[PBE] Al2 In1 N4 Sc1 [P2/m], neutral Al-on-In antisite (Al_In), 32 atoms/cell: mean outward relaxation of the nearest neighbours around the defect = -0.136 angstrom, largest atomic shift in the host crystal = 0.159 angstrom
[PBE+D3(BJ)] Hf2 S4 Se2 Zr1 [C2/m], neutral S-on-Se antisite (S_Se), 27 atoms/cell: mean outward relaxation of the nearest neighbours around the defect = -0.029 angstrom, largest atomic shift in the host crystal = 0.034 angstrom
[PBEsol] Hf1 N3 Ti1 Zr1 [P3m1], neutral Hf-on-Ti antisite (Hf_Ti), 24 atoms/cell: mean outward relaxation of the nearest neighbours around the defect = 0.029 angstrom, largest atomic shift in the host crystal = 0.034 angstrom
[PBE+D3(BJ)] Se7 Te1 W4 [P3m1], neutral W-site vacancy (V_W) (site 3 of 4), 36 atoms/cell: mean outward relaxation of the nearest neighbours around the defect = -0.005 angstrom, largest atomic shift in the host crystal = 0.037 angstrom
[PBEsol] Al2 Ga1 In1 O6 [Cm], neutral Al-site vacancy (V_Al) (6-fold site), 30 atoms/cell: mean outward relaxation of the nearest neighbours around the defect = 0.290 angstrom, largest atomic shift in the host crystal = 0.470 angstrom
[PBE] C4 Mo1 Si3 [Cm], neutral Si-on-C antisite (Si_C) (site 8 of 8), 32 atoms/cell: mean outward relaxation of the nearest neighbours around the defect = 0.248 angstrom, largest atomic shift in the host crystal = 0.365 angstrom
[r²SCAN] As1 Ba1 F1 Zn1 [P4/nmm], neutral Zn-site vacancy (V_Zn), 32 atoms/cell: mean outward relaxation of the nearest neighbours around the defect = -0.006 angstrom, largest atomic shift in the host crystal = 0.095 angstrom
[r²SCAN] GeSi2 [Imm2], neutral Ge-on-Si antisite (next to 4 Si), 30-atom cell: mean outward relaxation of the nearest neighbours around the defect = 0.035 angstrom, largest atomic shift in the host crystal = 0.036 angstrom
[LDA] In1 N4 Sc3 [Pmmm], neutral In-site vacancy (V_In), 32 atoms/cell: mean outward relaxation of the nearest neighbours around the defect = 0.070 angstrom, largest atomic shift in the host crystal = 0.110 angstrom
[PBE] L11 PtCu [R-3m], neutral Pt vacancy, 32-atom cell: mean outward relaxation of the nearest neighbours around the defect = -0.051 angstrom, largest atomic shift in the host crystal = 0.060 angstrom
[PBE] Ge3 O8 Si1 [P2/m], neutral Si-site vacancy (V_Si), 48 atoms/cell: mean outward relaxation of the nearest neighbours around the defect = 0.167 angstrom, largest atomic shift in the host crystal = 0.247 angstrom
[PBEsol] Al1 In1 O3 [P63/mmc], neutral O-site vacancy (V_O) (3-fold site), 30 atoms/cell: mean outward relaxation of the nearest neighbours around the defect = 0.005 angstrom, largest atomic shift in the host crystal = 0.041 angstrom
[PBEsol] Ga1 In2 Se1 Te2 [P3m1], neutral In-site vacancy (V_In) (next to 6 Te), 24 atoms/cell: mean outward relaxation of the nearest neighbours around the defect = 0.007 angstrom, largest atomic shift in the host crystal = 0.250 angstrom
[r²SCAN] Al1 Ga1 In1 Sb3 [P1], neutral Ga-on-In antisite (Ga_In) (site 1 of 2), 24 atoms/cell: mean outward relaxation of the nearest neighbours around the defect = -0.118 angstrom, largest atomic shift in the host crystal = 0.133 angstrom
[rev-vdW-DF2] Ge2 Sb1 Sc1 Te5 [P3m1], neutral Sb-on-Ge antisite (Sb_Ge) (site 2 of 2), 36 atoms/cell: mean outward relaxation of the nearest neighbours around the defect = 0.078 angstrom, largest atomic shift in the host crystal = 0.156 angstrom
[PBEsol] As4 Ta5 [I4/m], neutral Ta-site vacancy (V_Ta) (12-fold site), 27 atoms/cell: mean outward relaxation of the nearest neighbours around the defect = -0.041 angstrom, largest atomic shift in the host crystal = 0.059 angstrom
[r²SCAN] Al1 Ga2 In1 O6 [R3], neutral Al-site vacancy (V_Al), 40 atoms/cell: mean outward relaxation of the nearest neighbours around the defect = 0.210 angstrom, largest atomic shift in the host crystal = 0.300 angstrom
[PBE] CsRbGeF6 [F-43m], neutral Cs vacancy, 36-atom cell: mean outward relaxation of the nearest neighbours around the defect = 0.060 angstrom, largest atomic shift in the host crystal = 0.062 angstrom
[PBEsol] Cd1 Hg2 Te3 [P3m1], neutral Cd-on-Te antisite (Cd_Te) (next to 4 Hg), 24 atoms/cell: mean outward relaxation of the nearest neighbours around the defect = -0.001 angstrom, largest atomic shift in the host crystal = 0.390 angstrom
[PBEsol] Cd3 Se2 Te1 [P3m1], neutral Cd-site vacancy (V_Cd) (site 4 of 6), 36 atoms/cell: mean outward relaxation of the nearest neighbours around the defect = -0.190 angstrom, largest atomic shift in the host crystal = 0.408 angstrom
[PBEsol] Ge2 Si1 Sn3 [P3m1], neutral Ge-site vacancy (V_Ge) (next to 1 Ge and 3 Si), 24 atoms/cell: mean outward relaxation of the nearest neighbours around the defect = -0.571 angstrom, largest atomic shift in the host crystal = 2.062 angstrom
[PBEsol] Ge3Si5 [P3m1], neutral Ge vacancy (site 2 of 3), 32-atom cell: mean outward relaxation of the nearest neighbours around the defect = -0.249 angstrom, largest atomic shift in the host crystal = 0.507 angstrom
[PBEsol] Ge6 Si5 Sn1 [Pmm2], neutral Si-site vacancy (V_Si) (site 1 of 3), 24 atoms/cell: mean outward relaxation of the nearest neighbours around the defect = -0.346 angstrom, largest atomic shift in the host crystal = 0.754 angstrom
[PBEsol] As2 P2 Zn4 Zr1 [P4/mmm], neutral As-site vacancy (V_As) (4-fold site), 36 atoms/cell: mean outward relaxation of the nearest neighbours around the defect = 0.206 angstrom, largest atomic shift in the host crystal = 0.317 angstrom